DFT results

non-crystalline InGaZnO4, O atom (neighbours Ga at 1.91 Å (which has 4 O), Ga at 1.96 Å (5 O), Ga at 1.97 Å (3 O), In at 2.47 Å (6 O); 3.25 Å from the defect) at an O vacancy (charge 0; the missing O was bonded to 1 Ga and 3 Zn; nearest metals Ga at 1.5 Å, Zn at 1.5 Å, Zn at 2.6 Å, Zn at 2.7 Å and Ga at 3.6 Å)
functional: r²SCAN
remark: such values missed their lab check; a learned potential made the glass
¹⁷O quadrupolar coupling constant C_Q: -2.64 MHz
quadrupolar asymmetry: 0.88

O vacancy in the vicinity of the a-In3GaZn2O8/a-HfO2 interface, at a depth of 5.5 Å in amorphous In3GaZn2O8 from interface 2, with 1 Ga, 1 In and 1 Zn nearest neighbors
functional: TASK
remark: one site in one model; a nearby site is lower; a lower state of another sort isn't counted; not converged with the cell's size; a lower structure may be missing; the same calculation in HSE06 missed its lab check
disproportionation energy U_eff for 2 D^q → D^(q+1) + D^(q−1), q = +1: -0.47 eV